DFT results

With r²SCAN+rVV10, we obtain for the band of the Si-O stretch of O bonded to Ru and Si (mixed with the bend of CH bonded to two C and Ru; C-C stretch of CH bonded to two C and Ru; 2 modes per cell) at the reacting site before the step O-Ru(C5H5)* + H2O → O-Ru(OH)* + CpH (earlier: RuCp2 binds at O-H and loses Cp as CpH) on hydroxylated α-cristobalite SiO2(101) (single silanols, 4.9 OH/nm²) (1.6 nm² surface cell) a d_avg of the bonds involved in the stretching mode of 1.592 angstrom, a longitudinal interatomic force constant (Cartesian IFC) of the bond of 31.0 eV/Å² and a fraction of the band's vibrational character from the assigned motion of 37 %.